PBEsol run on SiO2(101) (α-cristobalite, 4.9 single silanols/nm²), band of the Si-O stretch of OH bonded to Hf and Si (one mode per cell) at the reacting site after the step Hf-O-H* + HfCl4 → Hf-O-HfCl3* + HCl (earlier: HfCl4 binds at O-H and loses Cl as HCl, then H2O replaces the grafted group's Cl with OH, releasing HCl (three times)), 1.6 nm² surface cell (remark: not checked against measurements; the product may have lower forms; less sure, as it couples to atoms that were held; rough, from few k-points) finished: in-plane IR intensity per cell (x + y) = 240 km/mol